Sc6IrBi2 in P-62m, 193Ir Mössbauer spectrum
functional: r²SCAN
chemical isomer shift of Ir relative to iridium metal: 2.44 mm/s

Mg2IrP in Amm2, No. 38, 193Ir Mössbauer effect
functional: r²SCAN
chemical isomer shift of Ir relative to iridium metal: 0.54 mm/s

Ca2Ir2Ga3 in C2/m, No. 12, 193Ir Mössbauer effect
functional: r²SCAN
chemical isomer shift of Ir relative to iridium metal: 0.45 mm/s

Mo2IrB2 in P4/mbm, No. 127, 193Ir Mössbauer effect
functional: r²SCAN
chemical isomer shift of Ir relative to iridium metal: 0.90 mm/s

ordered TiMnIrGe0.5Si0.5 in P-4m2, No. 115, 193Ir Mössbauer effect
functional: r²SCAN
chemical isomer shift of Ir relative to iridium metal: 0.39 mm/s

Sc3IrCu2 in P-3m1, No. 164, 193Ir Mössbauer effect
functional: r²SCAN
chemical isomer shift of Ir relative to iridium metal: 2.21 mm/s

Eu2Ir2O7 in Fd-3m, No. 227, 193Ir Mössbauer effect
functional: r²SCAN
chemical isomer shift of Ir relative to iridium metal: -0.95 mm/s

IrCuZn2 in Pmmn, No. 59, 193Ir Mössbauer effect
functional: r²SCAN
chemical isomer shift of Ir relative to iridium metal: -0.34 mm/s